Computed values

r2SCAN with HSE06 band edges predicts that Tb/GaSb(100) (remark: this method failed a lab check: a barrier's change between two contacts on one III–V crystal; this method failed a lab check: a barrier's change between two nitrides or other such compounds on Si or Ge; 4f levels left out) has an n-SBH of -0.10 eV and a p-SBH of 0.64 eV.
r2SCAN+rVV10 gives a trigonal Ge2Sb2Te5(0001)/zircon-type YVO4(100) stack a work per unit area to separate the interface into two free surfaces of 0.31 J/m^2, a minimum distance across the interface d_min of 3.13 angstrom and a dipole-induced potential shift at the interface of -0.22 eV.
r2SCAN with HSE06 band edges predicts that YGe/ZnS(110) (remark: this method failed its lab check) has an n-SBH of 0.94 eV and a p-SBH of 2.42 eV.
DFT (r2SCAN) predicts that the a-ZrO2/crystalline TiV interface (remark: a learned potential made the glass; this method failed its lab check) has a WF_eff of 3.626 eV.
HSE06 + SOC gives the Cd0.75Mg0.25Se–Hg0.5Mg0.5Se heterointerface, (001) orientation, at the in-plane lattice constant of ZnTe a conduction band offset ΔEc (positive if lower in Cd0.75Mg0.25Se) of -0.336 eV, a valence band offset ΔEv (positive if lower in Hg0.5Mg0.5Se) of -0.134 eV, a calculated Eg(Cd0.75Mg0.25Se) of 1.843 eV and a calculated Eg(Hg0.5Mg0.5Se) of 1.374 eV.
r2SCAN+rVV10 predicts that an orthorhombic Sc2Se3(001)/orthorhombic MoO3(100) stack has a work per unit area to separate the interface into two free surfaces of 0.47 J/m^2, a minimum distance across the interface d_min of 2.25 angstrom and a dipole-induced potential shift at the interface of -1.04 eV.
DFT (r2SCAN) gives ScGe/CdS(000-1) an areal energy density of the interface of -1.40 J/m^2.
r2SCAN+rVV10 gives a hexagonal Ta5N6(0001)/cubic PrB6(111) stack a work per unit area to separate the interface into two free surfaces of 1.93 J/m^2, a minimum distance across the interface d_min of 2.41 angstrom and a ΔΦ (Ta5N6 relative to PrB6) of -0.07 eV.
r2SCAN+rVV10 with HSE06 band edges predicts that orthorhombic ZrGeTe4(010) covered by cubic GaAs(110) has a valence band offset ΔEv (positive if lower in ZrGeTe4) of 0.08 eV and a conduction band offset ΔEc (positive if lower in ZrGeTe4) of 0.75 eV.
r2SCAN+rVV10 with HSE06 band edges gives P31c Si3N4(10-10) on I4mm BaSrTi2O6(100) [perovskite (110)] a valence band offset ΔEv (positive if lower in BaSrTi2O6) of 1.48 eV and a conduction band offset ΔEc (positive if lower in BaSrTi2O6) of 4.32 eV.
r2SCAN with HSE06 band edges predicts that the a-Al2O3/crystalline Ti3NbN4 interface, with 2 O/nm² at the interface (remark: a learned potential made the glass; doubtful) has a p-SBH of 3.681 eV.
DFT (r2SCAN) predicts that YS/AlAs(001) has an areal energy density of the interface of 0.21 J/m^2.
r2SCAN+rVV10 with HSE06 band edges predicts that tetragonal BaSrTi2O6(110) [perovskite (100)] covered by cubic RbF(100) has a valence band offset ΔEv (positive if lower in BaSrTi2O6) of -2.63 eV and a conduction band offset ΔEc (positive if lower in BaSrTi2O6) of 1.80 eV.
r2SCAN+rVV10 predicts that an orthorhombic CaTiO3(100)/bixbyite Lu2O3(110) stack has a work per unit area to separate the interface into two free surfaces of 1.44 J/m^2, a minimum distance across the interface d_min of 2.20 angstrom and a dipole-induced potential shift at the interface of 0.12 eV.
hybrid DFT (HSE06) predicts that S_P substitutional defect at the interface between Au(001) and InP(001) (sheet concentration of 1.43×10¹⁴ atoms/cm²) (remark: the reference site may not be converged; a lone dopant may differ; an idealized interface; the same calculation in r2SCAN failed its lab check on Si and Ge) has an interfacial segregation energy relative to bulk InP of -0.82 eV.
hybrid DFT (HSE06) gives C in place of Si at the interface of Er3Si5(11-21) on Si(001) (1.69×10¹⁴ per cm²) (remark: another sort of site lies lower; a nearly equal site gives another shift; a coarse k-mesh; an idealized interface; the same calculation in r2SCAN failed its lab check) a ΔΦBn (doped − undoped) of -0.13 eV.